First-principles data

A neutral oxygen vacancy defect in RbH4VO2F4 (space group C2/c) (24-site supercell, all Δμ = 0 relative to the elemental phases) was studied in HSE06 (remark: doubtful: it includes the strain energy of another functional's geometry), where its energy of formation equals 3.9 eV.